Calculated properties

We ran DFT (r2SCAN) on bismuth incorporated on the calcium sublattice (Bi_Ca) in lime (calcium oxide) (1 out of 16) and found that its net μ_spin per cell is 1 μB and its highest spin moment of any atom is 0.231 μB.
We ran mTASK on a neutral oxygen-site vacancy (V_O) (3-fold site) in LaCrP2O8 (P-3, #147) (36-atom host supercell) and found that its net μ_spin per cell is 9 μB and its highest spin moment of any atom is 3.201 μB.
We ran optPBE-vdW on a neutral Al vacancy (site 1 of 2) in ScAl4N5 (I-4m2) (50-atom cell) and found that its net μ_spin per cell is 3 μB and its highest spin moment of any atom is 0.490 μB.
When the neutral lithium interstitial (Li_i) in BaCuO6I (P312, #149) (54-atom host supercell) is calculated with PBEsol+U, the net μ_spin per cell is 11 μB and the highest spin moment of any atom is 0.873 μB.
When arsenic incorporated on the sulfur sublattice (As_S) in radium sulfide (RaS2) (C2/c, #15) (1 out of 16) is calculated with DFT (r2SCAN), the net μ_spin per cell is 1 μB and the highest spin moment of any atom is 0.283 μB.
When a neutral tellurium-site vacancy (V_Te) (next to 1 Mn and 5 Sn) in manganese tin telluride (MnSn4Te5) (I4, #79) (30-atom host supercell) is calculated with DFT (PBEsol) (remark: not the ground state; doubtful: the moment doesn't fit the electron count, so bands are partly filled on this k-mesh), the net μ_spin per cell is 12.69 μB and the highest spin moment of any atom is 4.266 μB.
We ran DFT (PBEsol) on Ge substituting for N (site 2 of 2) in orthorhombic MgSiN2 (Pna21) (1 in 16) and found that its net μ_spin per cell is 1 μB and its highest spin moment of any atom is 0.217 μB.
When a neutral copper self-interstitial (Cu_i) in rubidium copper fluoride (Rb2CuF5) (P4/mmm, #123) (32-atom host supercell) is calculated with DFT (r2SCAN), the net μ_spin per cell is 1 μB and the highest spin moment of any atom is 1.135 μB.
When vanadium incorporated on the silicon sublattice (site 4 of 4) in silica (SiO2) (C2, #5) (V doping level: 5%) is calculated with DFT (PBEsol), the net μ_spin per cell is 1 μB and the highest spin moment of any atom is 0.750 μB.
We ran DFT (PBEsol) on hydrogen incorporated on the oxygen sublattice (H_O) in zirconium silicate (ZrSiO4) (I41/amd, #141) (1 out of 24) and found that its net μ_spin per cell is 1 μB and its highest spin moment of any atom is 0.195 μB.
When antimony incorporated on the molybdenum sublattice (Sb_Mo) (site 2 of 2) in Mo3VS6Se2 (P-6m2, #187) (1 out of 9) is calculated with DFT (r2SCAN) (remark: doubtful: the moment doesn't fit the electron count, so bands are partly filled on this k-mesh), the net μ_spin per cell is 3.307 μB and the highest spin moment of any atom is 1.065 μB.
When a neutral boron self-interstitial (B_i) in GaAlBN3 (Cmc21, #36) (24-atom host supercell) is calculated with MGGAC, the net μ_spin per cell is 1 μB and the highest spin moment of any atom is 0.255 μB.
When a neutral indium-site vacancy (V_In) (site 2 of 7) in In7GaAs6Sb2 (Pm, #6) (32-atom host supercell) is calculated with SOGGA (remark: doubtful), the net μ_spin per cell is 0.488 μB and the highest spin moment of any atom is 0.034 μB.
We ran r2SCAN+rVV10 on lutetium incorporated on the tantalum sublattice (Lu_Ta) in β-TaNO (P21/c, #14) (Lu doping level: 6.25%) and found that its net μ_spin per cell is 1.999 μB and its highest spin moment of any atom is 0.420 μB.
When boron incorporated on the carbon sublattice (B_C) (site 3 of 3) in Si3C (R3, #146) (1 out of 12) is calculated with DD-r2SCANH (remark: doubtful), the net μ_spin per cell is 1 μB.
We ran AM05 on a neutral barium-site vacancy (V_Ba) in barium zirconium sulfide (Ba6ZrS8) (Fm-3m, #225) (30-atom host supercell) (remark: doubtful: the moment doesn't fit the electron count, so bands are partly filled on this k-mesh) and found that its net μ_spin per cell is 1.762 μB and its highest spin moment of any atom is 0.218 μB.
When a neutral cadmium-site vacancy (V_Cd) (site 3 of 3) in Cd3B2O6 (P-1, #2) (44-atom host supercell) is calculated with BEEF-vdW (remark: doubtful: the moment doesn't fit the electron count, so bands are partly filled on this k-mesh), the net μ_spin per cell is 0.972 μB and the highest spin moment of any atom is 0.120 μB.
We ran DFT (PBEsol) on S substituting for Cl in Cs2LiRhCl6 (P-3m1) (1 in 18) and found that its net μ_spin per cell is 1 μB and its highest spin moment of any atom is 0.406 μB.
When copper incorporated on the manganese sublattice (Cu_Mn) in intermetallic MnGa12 (Im-3, #204) (1 out of 4) is calculated with DFT (PBEsol) (remark: doubtful: two programs disagree under PBEsol), the net μ_spin per cell is 2.122 μB and the highest spin moment of any atom is 2.088 μB.
When tantalum incorporated on the uranium sublattice (Ta_U) in high-pressure uranium trioxide (1 out of 8) is calculated with DFT (PBEsol), the net μ_spin per cell is 1 μB and the highest spin moment of any atom is 0.529 μB.
When cobalt incorporated on the zinc sublattice (Co_Zn) in stannite-type Cu2ZnSiTe4 (1 out of 4) is calculated with DFT (PBEsol) (remark: doubtful: the moment doesn't fit the electron count, so bands are partly filled on this k-mesh), the net μ_spin per cell is 2.538 μB and the highest spin moment of any atom is 1.742 μB.
When sodium incorporated on the magnesium sublattice (Na_Mg) in magnesium scandium manganese oxide (MgSc2MnO6) (R-3, #148) (1 out of 4) is calculated with DFT (LDA), the net μ_spin per cell is 11 μB and the highest spin moment of any atom is 2.809 μB.
We ran r2SCAN+rVV10 on chromium incorporated on the manganese sublattice (Cr_Mn) in MnBiAsO5 (P-1, #2) (1 out of 4) and found that its net μ_spin per cell is 1 μB and its highest spin moment of any atom is 4.329 μB.
We ran DFT (r2SCAN) on arsenic incorporated on the selenium sublattice (As_Se) in antifluorite sodium selenide (1 out of 8) and found that its net μ_spin per cell is 1.001 μB and its highest spin moment of any atom is 0.340 μB.
When a neutral lithium-site vacancy (V_Li) in potassium lithium bismuth oxide (KLi6BiO6) (R-3m, #166) (28-atom host supercell) is calculated with DFT (LDA), the net μ_spin per cell is 0.926 μB and the highest spin moment of any atom is 0.135 μB.
We ran DFT (r2SCAN) on antimony incorporated on the nickel sublattice (Sb_Ni) (site 1 of 2) in cesium nickel fluoride (CsNiF3) (R3m, #160) (1 out of 6) (remark: doubtful: the moment doesn't fit the electron count, so bands are partly filled on this k-mesh) and found that its net μ_spin per cell is 1.998 μB and its highest spin moment of any atom is 1.734 μB.
We ran DFT (PBEsol) on a neutral aluminum-site vacancy (V_Al) in In2Al2NP3 (Pmm2, #25) (32-atom host supercell) (remark: doubtful) and found that its net μ_spin per cell is 0.942 μB.
When B at the Zn position in hexagonal ZnS (substituted fraction x = 1/18) is calculated with hybrid DFT (HSE06) (remark: doubtful), the net μ_spin per cell is 1 μB.
We ran DFT (PBEsol) on niobium incorporated on the silicon sublattice (Nb_Si) (site 3 of 5) in silicon carbide (SiC) (P3m1, #156) (1 out of 35) and found that its net μ_spin per cell is 1 μB and its highest spin moment of any atom is 0.316 μB.
We ran DFT (r2SCAN) on Mn substituting for Ag in Ag2ZnSnS4 (I-42m) (1 in 8) (remark: doubtful: the moment doesn't fit the electron count, so bands are partly filled on this k-mesh) and found that its net μ_spin per cell is 4.606 μB and its highest spin moment of any atom is 4.324 μB.
When selenium incorporated on the bromine sublattice (Se_Br) in lithium bromide (LiBr) (F-43m, #216) (1 out of 27) is calculated with DFT (PBEsol), the net μ_spin per cell is 1 μB and the highest spin moment of any atom is 0.537 μB.
We ran DFT (r2SCAN) on a neutral germanium-site vacancy (V_Ge) (site 3 of 5) in SiGe5N8 (Pm, #6) (28-atom host supercell) and found that its net μ_spin per cell is 4 μB.